Calculated properties

With harmonic transition-state theory on rev-vdW-DF2, we obtain for the reaction MoCp(CO)2(NO)* + O* → Mo(CO)2(NO)* + cyclo[CH(O)CHCHCHCH]* on Mo(111) (remark: this method missed its lab check on barriers; an adsorbate's ring lies on the surface, and has nearly left its metal; the path's real top is probably higher; only an estimate, as no saddle converged) a log10 of the forward rate constant in s⁻¹ (200 °C, per site at unit coverages) of -11.7, a log10 of the forward rate constant in s⁻¹ (300 °C, per site at unit coverages) of -7.6 and a log10 of the forward rate constant in s⁻¹ (400 °C, per site at unit coverages) of -4.7.

Calculations on the surface reaction Ru(acac)2(CO)2* -> Ru(acac)(CO)2* + acac* on the (0001) surface of Ru precovered with 15.7 Zn per nm² (1.59 nm² cell, acac: acetylacetonate) with harmonic transition-state theory on RPBE//rev-vdW-DF2 (remark: DFT didn't follow the whole path; may be too fast, as any rise to the separated fragments isn't counted; the reactant is unbound in this method, so this means little) yield a log10 of the forward rate constant in s⁻¹ (200 °C) of -7.2, a log10 of the forward rate constant in s⁻¹ (300 °C) of -3.7 and a log10 of the forward rate constant in s⁻¹ (400 °C) of -1.2.

Calculations on the surface reaction AlH(CH3)2(ads) → Al(CH3)2(ads) + H(ads) on Al/Ni-terminated NiAl(110) with 22.4 Ni adatoms per nm² (0.94 nm² cell) with harmonic transition-state theory on rev-vdW-DF2 (remark: this method missed its lab check on clean surfaces' barriers; the surface itself rearranges; the program warned about an electronic state; the layer rearranges into a higher form than its reference, and a lower one may exist; an adsorbed state may be short-lived; it may split as it lands) yield a log10 of the forward rate constant in s⁻¹ (200 °C) of 12.4, a log10 of the forward rate constant in s⁻¹ (300 °C) of 12.6 and a log10 of the forward rate constant in s⁻¹ (400 °C) of 12.6.

Calculations on the reaction CHCHCHCCHCH* + O* → CHCHCCHCHC* + OH* on Rh(100) with harmonic transition-state theory on rev-vdW-DF2 (remark: this method missed its lab check on barriers) yield a log10 of the forward rate constant in s⁻¹ (200 °C, per site at unit coverages) of 6.6, a log10 of the forward rate constant in s⁻¹ (300 °C, per site at unit coverages) of 7.6, a log10 of the forward rate constant in s⁻¹ (400 °C, per site at unit coverages) of 8.3 and a log10 of the backward rate constant in s⁻¹ (300 °C, per site at unit coverages) of 5.9.

With harmonic transition-state theory on optB88-vdW//rev-vdW-DF2, we obtain for the dissociation of adsorbed CH3CNCH into adsorbed CH2CNCH and H on the Co/Si-terminated CoSi2(110) surface (remark: the same calculation in rev-vdW-DF2 missed its lab check on barriers) a log10 of the forward rate constant in s⁻¹ (200 °C) of 6.1, a log10 of the forward rate constant in s⁻¹ (300 °C) of 7.3, a log10 of the forward rate constant in s⁻¹ (400 °C) of 8.1 and a log10 of the backward rate constant in s⁻¹ (300 °C, per site at unit coverages) of 9.4.

Calculations on the reaction Pt(CH3)3(Cp)* → Pt(CH3)3* + (Cp)* on Si-terminated PtSi(011) (axes b < a < c) precovered with 3.8 CH3 per nm² (1.58 nm² cell) with harmonic transition-state theory on RPBE//rev-vdW-DF2 (remark: the barrier may be too high, as the path starts above the reactants' lowest state; the saddle has no imaginary mode on a rigid slab; may be too fast, as any rise to the separated fragments isn't counted; further bonds break past the saddle; the reactant is unbound in this method, so this means little) yield a log10 of the forward rate constant in s⁻¹ (200 °C) of -1.6, a log10 of the forward rate constant in s⁻¹ (300 °C) of 0.9 and a log10 of the forward rate constant in s⁻¹ (400 °C) of 2.7.

With harmonic transition-state theory on r2SCAN+rVV10//rev-vdW-DF2, we obtain for breakdown of Ru(C2H5)F4 already adsorbed on Al/Ru-terminated RuAl(110) into RuF4* and C2H5* (remark: the same calculation in rev-vdW-DF2 missed its lab check on barriers; only an estimate, as no saddle converged; the slab's lower magnetic state isn't used) a log10 of the forward rate constant in s⁻¹ (200 °C) of -1.0, a log10 of the forward rate constant in s⁻¹ (300 °C) of 1.5 and a log10 of the forward rate constant in s⁻¹ (400 °C) of 3.2.

With harmonic transition-state theory on RPBE//rev-vdW-DF2, we obtain for the step in which adsorbed N2H4 and adsorbed F react to give adsorbed NH2NH and adsorbed HF on Hf/N-terminated HfN(100) (remark: freeing the products takes more than this barrier; a lower minimum lies just before the saddle; probably too high; no saddle, and the path may rise further; a reactant or product has no intact minimum) a log10 of the forward rate constant in s⁻¹ (200 °C, per site at unit coverages) of -0.4, a log10 of the forward rate constant in s⁻¹ (300 °C, per site at unit coverages) of 2.1 and a log10 of the forward rate constant in s⁻¹ (400 °C, per site at unit coverages) of 4.0.

With harmonic transition-state theory on r2SCAN+rVV10//rev-vdW-DF2, we obtain for Al(CH3)2BrCl* → Al(CH3)2Br* + Cl* over the clean Al-terminated D023-ZrAl3(110) surface (remark: the same calculation in rev-vdW-DF2 missed its lab check on barriers) a log10 of the forward rate constant in s⁻¹ (200 °C) of 6.8, a log10 of the forward rate constant in s⁻¹ (300 °C) of 7.8, a log10 of the forward rate constant in s⁻¹ (400 °C) of 8.5 and a log10 of the backward rate constant in s⁻¹ (300 °C, per site at unit coverages) of 3.8.

With harmonic transition-state theory on RPBE//rev-vdW-DF2, we obtain for the reaction Ir(acac)(CO)2* + O* → Ir(acac)(CO)* + CO2* on Ir(111) precovered with 7.4 O per nm² (1.61 nm² cell, acac: acetylacetonate) (remark: the barrier may be too low, as DFT didn't follow the whole path; may be too fast, as any rise to the separated fragments isn't counted) a log10 of the forward rate constant in s⁻¹ (200 °C, per site at unit coverages) of -1.8, a log10 of the forward rate constant in s⁻¹ (300 °C, per site at unit coverages) of 1.1 and a log10 of the forward rate constant in s⁻¹ (400 °C, per site at unit coverages) of 3.1.

With harmonic transition-state theory on rev-vdW-DF2, we obtain for the dissociation of adsorbed Al(CH2CHCH2)(C2H5)2 into adsorbed Al(C2H5)2 and CH2CHCH2 on the Al-terminated Ni2Al3(10-11) surface (remark: this method missed its lab check on barriers) a log10 of the forward rate constant in s⁻¹ (200 °C) of 12.5, a log10 of the forward rate constant in s⁻¹ (300 °C) of 12.5, a log10 of the forward rate constant in s⁻¹ (400 °C) of 12.6, a log10 of the backward rate constant in s⁻¹ (300 °C, per site at unit coverages) of 8.5 and a log10 of the reaction probability per collision from the gas (300 °C) of 0.0.

With harmonic transition-state theory on rev-vdW-DF2, we obtain for the reaction CH3C(O)CHCHCHCH* → CH2C(O)CHCHCHCH* + H* on Pt(111) (remark: this method missed its lab check on barriers) a log10 of the forward rate constant in s⁻¹ (200 °C) of 4.5, a log10 of the forward rate constant in s⁻¹ (300 °C) of 5.8, a log10 of the forward rate constant in s⁻¹ (400 °C) of 6.8 and a log10 of the backward rate constant in s⁻¹ (300 °C, per site at unit coverages) of 4.8.